Q: What does r2SCAN+rVV10 give for Sb2Se2S [R3m]?
A: The E_above_hull is 47 meV/atom, the E_coh is 3.07 eV/atom, the mass density is 5.49 g/cm^3 and the SOC-corrected formation energy is -0.242 eV/atom.

Task: estimate the r2SCAN and r2SCAN+rVV10 result for orthorhombic CuC6N2H4SCl [Ima2, No. 46].
Answer: max. polar LO freq. 3203 cm-1